Simulation summary

a-SiO<sub>2</sub> (4.1 OH/nm²), reaction Ru(tmm)(CO)3 → Ru(tmm)(CO)2* + CO (Ru(tmm)(CO)3 = tricarbonyl(trimethylenemethane)ruthenium) at a full inhibitor layer of methanesulfonic acid (bound by MeSO3H + OH* → CH3SO3* + H2O; 3.4 per nm²), less one molecule per cell,, surface cell area 1.45 nm², p = 10 Pa; transition-state theory on r2SCAN+rVV10 (remark: not checked against measurements; one patch of a glass that a learned potential made; the slab has a lower form; with estimated vibrations); Arrhenius activation energy of the reaction from the adsorbed state (250 °C): 1.98 eV; log10 of the prefactor of the reaction from the adsorbed state in s⁻¹ (250 °C): 11.9; log10 of the rate constant of the reaction from the adsorbed state in s⁻¹ (250 °C): -7.1; log10 of the reaction probability per collision (250 °C): -17.7